HSE06 predicts that a defect pair of a F dopant on an O site and an Y dopant on an Al site (F_O–Y_Al) in α-Al2O3 (R-3c) (energetically preferred configuration in each charge state) (remark: not checked against measurements) has a ΔE^f (q = -1, EF = Ev, hydrostatic, ΔV/V0 = -1.5%) of 448 meV, a ΔE^f (q = -1, EF = Ev, hydrostatic, ΔV/V0 = +1.5%) of -450 meV, a ΔE_form (+2% biaxial strain, (001) plane, q = -1, EF at VBM) of -1454 meV, a change in defect formation energy at -1% strain under uniaxial stress along [100] for charge state -1, most favorable orientation, Fermi level at the VBM of 142 meV and a change in defect formation energy at +1% strain under uniaxial stress along [100] for charge state -1, most favorable orientation, Fermi level at the VBM of -308 meV.
HSE06 predicts that a defect pair of an Al dopant on an Y site and an O-site vacancy (Al_Y–V_O) in cubic Y2O3 (Ia-3) (energetically preferred configuration in each charge state) (remark: not checked against measurements) has a ΔE^f (q = 0, hydrostatic, ΔV/V0 = -1.5%) of -123 meV, a ΔE^f (q = 0, hydrostatic, ΔV/V0 = +1.5%) of 105 meV, an E_f(ε) − E_f(0) for charge state q = 0, biaxial strain ε = -2% in the (001) plane, most favorable orientation of -235 meV, an E_f(ε) − E_f(0) for charge state q = 0, biaxial strain ε = +2% in the (001) plane, most favorable orientation of 40 meV, a change in defect formation energy at -1% strain under uniaxial stress along [110] for charge state 0, most favorable orientation of -61 meV and a change in defect formation energy at +1% strain under uniaxial stress along [110] for charge state 0, most favorable orientation of 6 meV.
HSE06 predicts that a defect pair of a Mg dopant on a Ga site and an O dopant on an As site (Mg_Ga–O_As) in zinc-blende GaAs (energetically preferred configuration in each charge state) has a ΔE^f (q = -1, EF = Ev, hydrostatic, ΔV/V0 = -1.5%) of -92 meV, a change in defect formation energy at -2% biaxial strain in the (001) plane, most favorable orientation, charge state -1, Fermi level at the VBM of -364 meV, a change in defect formation energy at -1% strain under uniaxial stress along [110] for charge state -1, most favorable orientation, Fermi level at the VBM of -148 meV and a change in defect formation energy at +1% strain under uniaxial stress along [110] for charge state -1, most favorable orientation, Fermi level at the VBM of -56 meV.
HSE06 predicts that a defect pair of a F dopant on an O site and a Ti dopant on a Zr site (F_O–Ti_Zr) in monoclinic ZrO2 (energetically preferred configuration in each charge state) (remark: the supercell may bias an open shell's anisotropy; not checked against measurements) has a ΔE^f (q = -1, EF = Ev, hydrostatic, ΔV/V0 = -1.5%) of 18 meV, a ΔE^f (q = -1, EF = Ev, hydrostatic, ΔV/V0 = +1.5%) of -5 meV, a ΔE_form (-2% biaxial strain, (001) plane, q = -1, EF at VBM) of 132 meV, a ΔE_form (+2% biaxial strain, (001) plane, q = -1, EF at VBM) of -117 meV, a formation energy relative to the unstrained crystal at -1% strain under [100] uniaxial stress, charge -1, Fermi energy at the valence band edge of 48 meV and a formation energy relative to the unstrained crystal at +1% strain under [100] uniaxial stress, charge -1, Fermi energy at the valence band edge of -49 meV.
HSE06 gives Be on Al's site next to Ti on Al's site in wurtzite AlN (P63mc) (in its lowest form at each charge) (remark: not checked against measurements) a ΔE^f (q = -1, EF = Ev, hydrostatic, ΔV/V0 = -1.5%) of 5 meV, a ΔE^f (q = -1, EF = Ev, hydrostatic, ΔV/V0 = +1.5%) of -10 meV, a ΔE_form (-2% biaxial strain, (001) plane, q = -1, EF at VBM) of 302 meV, a ΔE_form (+2% biaxial strain, (001) plane, q = -1, EF at VBM) of -367 meV, a change in defect formation energy at -1% strain under uniaxial stress along [100] for charge state -1, most favorable orientation, Fermi level at the VBM of 50 meV and a change in defect formation energy at +1% strain under uniaxial stress along [100] for charge state -1, most favorable orientation, Fermi level at the VBM of -72 meV.
HSE06 predicts that Ga on Si's site next to interstitial Na in alpha-quartz SiO2 (P3221) (in its lowest form at each charge) (remark: the supercell may bias an open shell's anisotropy; not checked against measurements) has a ΔE^f (q = +1, EF = Ev, hydrostatic, ΔV/V0 = -1.5%) of 65 meV, a ΔE^f (q = +1, EF = Ev, hydrostatic, ΔV/V0 = +1.5%) of -56 meV, a ΔE_form (-2% biaxial strain, (001) plane, q = +1, EF at VBM) of 183 meV, a change in defect formation energy at -1% strain under uniaxial stress along [100] for charge state +1, most favorable orientation, Fermi level at the VBM of -2 meV and a change in defect formation energy at +1% strain under uniaxial stress along [100] for charge state +1, most favorable orientation, Fermi level at the VBM of -57 meV.
HSE06 predicts that Au on Si's site next to interstitial Cr in diamond cubic Si (Fd-3m) (in its lowest form at each charge) (remark: the spin is unsure) has a ΔE^f (q = +1, EF = Ev, hydrostatic, ΔV/V0 = -1.5%) of 103 meV, a ΔE^f (q = +1, EF = Ev, hydrostatic, ΔV/V0 = +1.5%) of -100 meV, a change in defect formation energy at -2% biaxial strain in the (001) plane, most favorable orientation, charge state +1, Fermi level at the VBM of 240 meV, a change in defect formation energy at +2% biaxial strain in the (001) plane, most favorable orientation, charge state +1, Fermi level at the VBM of -25 meV, a change in defect formation energy at -1% strain under uniaxial stress along [110] for charge state +1, most favorable orientation, Fermi level at the VBM of 99 meV and a change in defect formation energy at +1% strain under uniaxial stress along [110] for charge state +1, most favorable orientation, Fermi level at the VBM of -18 meV.
HSE06 gives a defect pair of an Al dopant on a Ge site and a F dopant on an O site (Al_Ge–F_O) in α-quartz GeO2 (energetically preferred configuration in each charge state) (remark: the supercell may bias an open shell's anisotropy; not checked against measurements) a ΔE^f (q = +1, EF = Ev, hydrostatic, ΔV/V0 = -1.5%) of 6 meV, a ΔE^f (q = +1, EF = Ev, hydrostatic, ΔV/V0 = +1.5%) of -8 meV, a ΔE_form (-2% biaxial strain, (001) plane, q = +1, EF at VBM) of 11 meV, a ΔE_form (+2% biaxial strain, (001) plane, q = +1, EF at VBM) of 0 meV, a change in defect formation energy at -1% strain under uniaxial stress along [100] for charge state +1, most favorable orientation, Fermi level at the VBM of -6 meV and a change in defect formation energy at +1% strain under uniaxial stress along [100] for charge state +1, most favorable orientation, Fermi level at the VBM of -3 meV.
HSE06 gives a defect pair of a F dopant on a C site and a Ge dopant on a Si site (F_C–Ge_Si) in 4H-SiC (energetically preferred configuration in each charge state) (remark: not checked against measurements) a ΔE^f (q = +3, EF = Ev, hydrostatic, ΔV/V0 = -1.5%) of 162 meV, a ΔE^f (q = +3, EF = Ev, hydrostatic, ΔV/V0 = +1.5%) of -162 meV, a ΔE_form (-2% biaxial strain, (001) plane, q = +3, EF at VBM) of 634 meV, a ΔE_form (+2% biaxial strain, (001) plane, q = +3, EF at VBM) of -195 meV, a change in defect formation energy at -1% strain under uniaxial stress along [100] for charge state +3, most favorable orientation, Fermi level at the VBM of 272 meV and a change in defect formation energy at +1% strain under uniaxial stress along [100] for charge state +3, most favorable orientation, Fermi level at the VBM of 5 meV.
HSE06 gives a Tc dopant on an In site (Tc_In) in zinc-blende InP (energetically preferred configuration in each charge state) a ΔE^f (q = 0, hydrostatic, ΔV/V0 = -1.5%) of -103 meV, a ΔE^f (q = 0, hydrostatic, ΔV/V0 = +1.5%) of 100 meV, a formation energy at -2% (001) biaxial strain relative to the unstrained crystal, q = 0 of -126 meV, a formation energy at +2% (001) biaxial strain relative to the unstrained crystal, q = 0 of 126 meV, a strain-induced shift in formation energy for charge state q = 0, uniaxial stress along [110], ε = -1% of -31 meV and a strain-induced shift in formation energy for charge state q = 0, uniaxial stress along [110], ε = +1% of 31 meV.
HSE06 predicts that Cl on S's site next to a vacancy of S in zinc-blende ZnS (F-43m) (in its lowest form at each charge) (remark: not checked against measurements) has a ΔE^f (q = +1, EF = Ev, hydrostatic, ΔV/V0 = -1.5%) of -53 meV, a change in defect formation energy at -2% biaxial strain in the (001) plane, most favorable orientation, charge state +1, Fermi level at the VBM of -56 meV, a change in defect formation energy at +2% biaxial strain in the (001) plane, most favorable orientation, charge state +1, Fermi level at the VBM of 73 meV, a change in defect formation energy at -1% strain under uniaxial stress along [110] for charge state +1, most favorable orientation, Fermi level at the VBM of -15 meV and a change in defect formation energy at +1% strain under uniaxial stress along [110] for charge state +1, most favorable orientation, Fermi level at the VBM of 7 meV.
HSE06 predicts that a Ge dopant on a B site (Ge_B) in cubic BAs (F-43m) (energetically preferred configuration in each charge state) (remark: a charge isn't stable at this strain; not checked against measurements) has a ΔE^f (q = 0, hydrostatic, ΔV/V0 = -1.5%) of 215 meV, a ΔE^f (q = 0, hydrostatic, ΔV/V0 = +1.5%) of -209 meV, a formation energy at -2% (001) biaxial strain relative to the unstrained crystal, q = 0 of 382 meV, a formation energy at +2% (001) biaxial strain relative to the unstrained crystal, q = 0 of -508 meV, a strain-induced shift in formation energy for charge state q = 0, uniaxial stress along [110], ε = -1% of 93 meV and a strain-induced shift in formation energy for charge state q = 0, uniaxial stress along [110], ε = +1% of -134 meV.
HSE06 gives a defect pair of a B dopant on a Be site and a H interstitial (B_Be–H_i) in bromellite (BeO) (energetically preferred configuration in each charge state) (remark: the pair may not be bound; not checked against measurements) a ΔE^f (q = +2, EF = Ev, hydrostatic, ΔV/V0 = -1.5%) of 71 meV, a ΔE^f (q = +2, EF = Ev, hydrostatic, ΔV/V0 = +1.5%) of -74 meV, a ΔE_form (-2% biaxial strain, (001) plane, q = +2, EF at VBM) of 136 meV, a ΔE_form (+2% biaxial strain, (001) plane, q = +2, EF at VBM) of 65 meV, a change in defect formation energy at -1% strain under uniaxial stress along [100] for charge state +2, most favorable orientation, Fermi level at the VBM of 9 meV and a change in defect formation energy at +1% strain under uniaxial stress along [100] for charge state +2, most favorable orientation, Fermi level at the VBM of 14 meV.
HSE06 gives a defect pair of a Fe dopant on a Ga site and a Be interstitial (Fe_Ga–Be_i) in wurtzite GaN (energetically preferred configuration in each charge state) (remark: not checked against measurements) a ΔE^f (q = 0, hydrostatic, ΔV/V0 = -1.5%) of 197 meV, a ΔE^f (q = 0, hydrostatic, ΔV/V0 = +1.5%) of -194 meV, a formation energy at -2% (001) biaxial strain relative to the unstrained crystal, q = 0 of 400 meV, a formation energy at +2% (001) biaxial strain relative to the unstrained crystal, q = 0 of -447 meV, a change in defect formation energy at -1% strain under uniaxial stress along [100] for charge state 0, most favorable orientation of 71 meV and a change in defect formation energy at +1% strain under uniaxial stress along [100] for charge state 0, most favorable orientation of -78 meV.
HSE06 gives a P dopant on a Se site (P_Se) in zinc-blende ZnSe (energetically preferred configuration in each charge state) (remark: not checked against measurements) a ΔE^f (q = 0, hydrostatic, ΔV/V0 = -1.5%) of -22 meV, an E_f(ε) − E_f(0) for charge state q = 0, biaxial strain ε = -2% in the (001) plane, most favorable orientation of -82 meV and a change in defect formation energy at -1% strain under uniaxial stress along [110] for charge state 0, most favorable orientation of -37 meV.
HSE06 predicts that a defect pair of an In dopant on a Ga site and interstitial Ga (In_Ga–Ga_i) in β-Ga2O3 (energetically preferred configuration in each charge state) (remark: not checked against measurements) has a ΔE^f (q = +3, EF = Ev, hydrostatic, ΔV/V0 = -1.5%) of 326 meV, a ΔE^f (q = +3, EF = Ev, hydrostatic, ΔV/V0 = +1.5%) of -329 meV, a ΔE_form (-2% biaxial strain, (001) plane, q = +3, EF at VBM) of 316 meV, a ΔE_form (+2% biaxial strain, (001) plane, q = +3, EF at VBM) of -197 meV, a formation energy relative to the unstrained crystal at -1% strain under [100] uniaxial stress, charge +3, Fermi energy at the valence band edge of 76 meV and a formation energy relative to the unstrained crystal at +1% strain under [100] uniaxial stress, charge +3, Fermi energy at the valence band edge of -82 meV.
HSE06 predicts that Mg on Cu's site next to a vacancy of Cu in Cu2O (Pn-3m) (in its lowest form at each charge) (remark: not checked against measurements) has a ΔE^f (q = 0, hydrostatic, ΔV/V0 = -1.5%) of -209 meV, a ΔE^f (q = 0, hydrostatic, ΔV/V0 = +1.5%) of 185 meV, an E_f(ε) − E_f(0) for charge state q = 0, biaxial strain ε = -2% in the (001) plane, most favorable orientation of -215 meV, an E_f(ε) − E_f(0) for charge state q = 0, biaxial strain ε = +2% in the (001) plane, most favorable orientation of 19 meV, a change in defect formation energy at -1% strain under uniaxial stress along [110] for charge state 0, most favorable orientation of -68 meV and a change in defect formation energy at +1% strain under uniaxial stress along [110] for charge state 0, most favorable orientation of 4 meV.
HSE06 predicts that a defect pair of a B dopant on a Si site and a C dopant on a N site (B_Si–C_N) in sinoite (Si2N2O) (energetically preferred configuration in each charge state) (remark: not checked against measurements) has a ΔE^f (q = 0, hydrostatic, ΔV/V0 = -1.5%) of -127 meV, a ΔE^f (q = 0, hydrostatic, ΔV/V0 = +1.5%) of 132 meV, a formation energy at -2% (001) biaxial strain relative to the unstrained crystal, q = 0 of -477 meV, a formation energy at +2% (001) biaxial strain relative to the unstrained crystal, q = 0 of 421 meV, a strain-induced shift in formation energy for charge state q = 0, uniaxial stress along [100], ε = -1% of -158 meV and a strain-induced shift in formation energy for charge state q = 0, uniaxial stress along [100], ε = +1% of 149 meV.
HSE06 predicts that a defect pair of a N dopant on an O site and a N dopant on an O site (N_O–N_O) in rhombohedral AlLaO3 (energetically preferred configuration in each charge state) (remark: rough, as the host's stress is far from linear; depends on the cell's size; not checked against measurements) has a ΔE^f (q = +4, EF = Ev, hydrostatic, ΔV/V0 = -1.5%) of 371 meV, a ΔE^f (q = +4, EF = Ev, hydrostatic, ΔV/V0 = +1.5%) of -378 meV, a ΔE_form (+2% biaxial strain, (001) plane, q = +4, EF at VBM) of -194 meV and a change in defect formation energy at -1% strain under uniaxial stress along [100] for charge state +4, most favorable orientation, Fermi level at the VBM of 399 meV.
HSE06 gives a defect pair of a Hf dopant on a La site and a N dopant on an O site (Hf_La–N_O) in hexagonal La2O3 (energetically preferred configuration in each charge state) (remark: not checked against measurements) a ΔE^f (q = 0, hydrostatic, ΔV/V0 = -1.5%) of -31 meV, a ΔE^f (q = 0, hydrostatic, ΔV/V0 = +1.5%) of 11 meV, a formation energy at -2% (001) biaxial strain relative to the unstrained crystal, q = 0 of -193 meV, a formation energy at +2% (001) biaxial strain relative to the unstrained crystal, q = 0 of 130 meV, a change in defect formation energy at -1% strain under uniaxial stress along [100] for charge state 0, most favorable orientation of -18 meV and a change in defect formation energy at +1% strain under uniaxial stress along [100] for charge state 0, most favorable orientation of 8 meV.
HSE06 gives N on O's site next to Sn on Hf's site in monoclinic HfO2 (P21/c) (in its lowest form at each charge) (remark: the supercell may bias an open shell's anisotropy; not checked against measurements) a ΔE^f (q = +2, EF = Ev, hydrostatic, ΔV/V0 = -1.5%) of 47 meV, a ΔE^f (q = +2, EF = Ev, hydrostatic, ΔV/V0 = +1.5%) of -67 meV, a ΔE_form (-2% biaxial strain, (001) plane, q = +2, EF at VBM) of -91 meV, a ΔE_form (+2% biaxial strain, (001) plane, q = +2, EF at VBM) of -62 meV, a formation energy relative to the unstrained crystal at -1% strain under [100] uniaxial stress, charge +2, Fermi energy at the valence band edge of -27 meV and a formation energy relative to the unstrained crystal at +1% strain under [100] uniaxial stress, charge +2, Fermi energy at the valence band edge of 23 meV.